We ran HSE06+rVV10 on r²SCAN+rVV10 geometries on one Cr atom on unsupported 1T-PtSe2 monolayer with one missing Pt atom (remark: the same calculation in r2SCAN+rVV10 missed its lab check; may not be converged; the atom pulls one of the sheet's from its place; a much deeper state that heals the lattice may be missing) and found that its binding energy at the most stable site, relative to the free atom (positive = bound) is 7.14 eV and its relative energy of the deepest site (zero: adatom on pristine sheet) is -5.62 eV.

We ran HSE06//r²SCAN+rVV10 on hydroxylated wz-ZnO(0001) with a bridging OH density of 5.6 nm⁻², after HCl adsorption to 5.5 nm⁻² (periodic surface cell, 1.08 nm² in area) (remark: a rebuilt layer, which a real surface needn't reach; the polar slab has an unscreened field) and found that its shift of the vacuum level from the unmodified surface, relative to the potential deep in the slab is 3.08 eV.

We ran scalar-relativistic PBE0 on a pair of neutral H and Ni atoms in vacuum (classical trajectories on the repulsive branch of the lowest potential curve found, at the stated c.m. energy) (remark: not checked against measurements) and found that its momentum-transfer cross section at 100 eV is 0.714 Å², its momentum-transfer cross section at 300 eV is 0.341 Å², its momentum-transfer cross section at 1000 eV is 0.124 Å² and its momentum-transfer cross section at 3000 eV is 0.0368 Å².

We ran rev-vdW-DF2//r²SCAN+rVV10 on the reaction Mo(PhEt)2 → Mo(PhEt)* + PhEt* (Mo(PhEt)2 = bis(ethylbenzene)molybdenum) at a full inhibitor layer of butylphosphonic acid (bound by BuPO3H2 → PC4H10O3* + ½ H2; 5.9 per nm²) on bare Mo(110) (1.54 nm² cell) (remark: not checked against measurements; a structure isn't fully relaxed; a surface atom is drawn up, over an unknown barrier; from a constrained structure, not a true saddle; its electronic state is in doubt) and found that its ΔETS (vs. separated reactants) is 8.68 eV, its activation barrier relative to the adsorbed state is 9.11 eV and its ETS(inhibited) − ETS(uninhibited), each at its best site is 11.58 eV.